{"formula": "arsenopyrite-type RhSb2", "case": "(001) facet, d_slab = 12.0 Å", "xc": "vdW-DF3-opt2", "electron work function [eV]": 4.8}
{"formula": "tetragonal CaY4Rh5", "sg": "P4/mmm", "case": "(110) facet, d_slab = 9.6 Å", "xc": "HSE12s", "electron work function [eV]": 3.5}
{"formula": "orthorhombic In2BiTe", "sg": "Cmcm", "case": "(110) facet, d_slab = 9.1 Å", "xc": "LDA", "remark": "doubtful", "electron work function [eV]": 4.6}
{"formula": "Sc2Se", "case": "(100) film, about 7 Å thick, with Lu for the outermost Sc", "xc": "PBEsol", "electron work function [eV]": 3.4}
{"formula": "tetragonal CuSn4", "sg": "P4/nbm", "case": "(100) facet, d_slab = 9.4 Å", "xc": "PBEsol", "electron work function [eV]": 4.3}
{"formula": "Cu3Au-type Ni3Sn", "case": "(111) facet, d_slab = 6.4 Å", "xc": "PBEsol", "electron work function [eV]": 4.8}
{"formula": "orthorhombic ScCu2Si", "sg": "Cmcm", "case": "(001) facet, d_slab = 6.3 Å", "xc": "HSE06", "electron work function [eV]": 3.7}
{"formula": "monoclinic Pt5Ge2", "sg": "C2/c", "case": "(100) facet, d_slab = 10.7 Å", "xc": "PBEsol", "electron work function [eV]": 5.0}
{"formula": "TaWS3Se", "sg": "Pm", "case": "sheet, 2 layers", "xc": "vdW-DF2", "remark": "doubtful", "electron work function [eV]": 5.9}
{"formula": "orthorhombic Hf2ZrIn3", "sg": "Cmmm", "case": "(010) facet, d_slab = 19.7 Å", "xc": "r²SCAN", "electron work function [eV]": 3.9}
{"formula": "TiRh3", "sg": "P63/mmc", "case": "(10-10) surface, 9.4 Å film", "xc": "HSE06", "electron work function [eV]": 4.3}
{"formula": "trigonal Ta4W5", "sg": "P-3m1", "case": "(10-10) facet, d_slab = 3.9 Å", "xc": "PBEsol", "electron work function [eV]": 4.3}